PET-MAD (a learned potential) gives a 3-fold Ru(10-11) GB supercell with O_i at site 3 and O_Ru at the small-volume site a segregation energy per defect of -0.657 eV, a boundary energy of -0.134 J/m² and an excess volume of 0.449 Å. DFT (r2SCAN) gives a Σ27(552) grain boundary in Mo with O in hole 3 and its roomy atom taken out and S for its tight atom a segregation energy per defect of -2.36 eV, an excess volume of 1.01 Å and a specific resistance of 1.263 fΩ m². DFT (r2SCAN) predicts that a Σ3 twist (110) grain boundary in Mo with its roomy atom taken out and S for its tight atom has a segregation energy per defect of -1.25 eV, an excess volume of 1.07 Å and a specific resistance of 1.082 fΩ m². PET-MAD (a learned potential) gives the S-doped Ru (11-21) GB (interstitial site 1) a segregation energy per defect of -0.0790 eV, a boundary energy of 0.62 J/m² and an excess volume of 0.701 Å. PET-MAD (a learned potential) gives the Cu Σ27(115) GB with C segregated to both interstitial positions 1 and 2 a segregation energy per defect of -0.0661 eV, a boundary energy of 0.65 J/m² and an excess volume of 0.828 Å. r²SCAN (VASP, on a learned potential's structure, mesh ang: 32) gives a Σ5(210) grain boundary in Mo with C in hole 3 a segregation energy per defect of -2.44 eV. PET-MAD (a learned potential) gives a Σ = 3 (112) boundary in copper with Si_Cu at the site of small free volume a segregation energy per defect of 0.0305 eV, a boundary energy of 0.687 J/m² and an excess volume of 0.921 Å. PET-MAD (a learned potential) gives a (10-11) grain boundary in ruthenium with interstitial carbon at both site 1 and site 2 a segregation energy per defect of -0.213 eV and an excess volume of 0.978 Å. r²SCAN (our DFT code, on a learned potential's structure, coarse mesh) predicts that a Σ = 5 (310) boundary in tungsten containing boron in interstitial void 1 has a segregation energy per defect of -4.54 eV and a boundary energy of -2.15 J/m². r²SCAN (VASP, on a learned potential's structure, coarse mesh) gives a Σ11(113) GB in Rh with substitutional Si at the compressed site a segregation energy per defect of 0.0626 eV and a boundary energy of 0.574 J/m². PET-MAD (a learned potential) predicts that a Σ9(221) grain boundary in Cu with its roomy atom taken out, in a 3-fold cell has a segregation energy per defect of -0.592 eV, a boundary energy of 1.04 J/m² and an excess volume of 0.295 Å. PET-MAD (a learned potential) predicts that the B-doped Σ5(310) GB of Mo with the dopant at interstitial site 1 and the small-volume Mo site vacant has a segregation energy per defect of -2.97 eV, a boundary energy of -1.71 J/m² and an excess volume of 0.430 Å. PET-MAD (a learned potential) predicts that a Ru (20-23) grain boundary with C at interstitial site 1, substitutional S at the loose site and a vacancy at the tight site has a segregation energy per defect of -1.28 eV, a boundary energy of 0.684 J/m² and an excess volume of 0.926 Å. r²SCAN (VASP, on a learned potential's structure, coarse mesh) predicts that a Σ5(310) boundary in copper with S occupying interstice 1 and O occupying interstice 2 has a segregation energy per defect of -1.30 eV and a boundary energy of -1.09 J/m². PET-MAD (a learned potential) predicts that a Σ5(210) boundary in rhodium with S occupying interstice 1 and B occupying interstice 2 has a segregation energy per defect of -1.27 eV, a boundary energy of -1.15 J/m² and an excess volume of 1.46 Å. PET-MAD (a learned potential) predicts that a (10-13) ruthenium grain boundary with the atoms at its large-volume site and its small-volume site removed has a segregation energy per defect of -2.25 eV, a boundary energy of 0.627 J/m² and an excess volume of 0.124 Å. PET-MAD (a learned potential, grain ang: 18, relaxed ang: 12) gives a Σ13(510) copper grain boundary with sulfur substituted at the compressed site and a vacancy at the spacious site a segregation energy per defect of -0.359 eV and an excess volume of 1.04 Å. PET-MAD (a learned potential) gives a 4-fold supercell of the Σ11(113) copper grain boundary with carbon in interstice 2 and sulfur replacing the host atom at the spacious site a segregation energy per defect of -0.149 eV, a boundary energy of 0.23 J/m² and an excess volume of 0.576 Å. r²SCAN (VASP, on a learned potential's structure, coarse mesh) gives a (11-21) grain boundary in Ru with O in hole 1 and C in hole 3 a segregation energy per defect of -0.359 eV. PET-MAD (a learned potential) gives a Σ3(111) grain boundary in Mo, second form, with its roomy atom taken out, in a 3-fold cell a segregation energy per defect of 0.0327 eV, a boundary energy of 2.58 J/m² and an excess volume of 0.322 Å. PET-MAD (a learned potential) gives the Mo Σ11(332) grain boundary with C at interstitial site 3, C substituted at the loose site and O substituted at the tight site a segregation energy per defect of -0.79 eV and an excess volume of 1.41 Å. PET-MAD (a learned potential) predicts that a Σ3 (112) twin boundary in iridium with sulfur replacing the host atom at one spacious site per 2 boundary unit cells has a segregation energy per defect of -0.839 eV, a boundary energy of 0.472 J/m² and an excess volume of 0.653 Å. PET-MAD (a learned potential) gives a Σ5(210) grain boundary in Cu with O in hole 1 and O in hole 2 and O in hole 3, in a 2-fold cell a segregation energy per defect of -0.866 eV, a boundary energy of -0.485 J/m² and an excess volume of 1.32 Å. PET-MAD (a learned potential) predicts that the Mo Σ5(310) GB with interstitial O (site 2) in a 3× supercell has a segregation energy per defect of -1.68 eV and an excess volume of 0.270 Å.